Computed values

Within r2SCAN meta-GGA, Th3Tl5 (#63) ((001) biaxial strain, ε = -0.5%) is found to have a volume per atom of 28 Å³ per atom. Within rev-vdW-DF2, HfMoSe3Te (P3m1) is found to have a volume per atom of 23 Å³ per atom.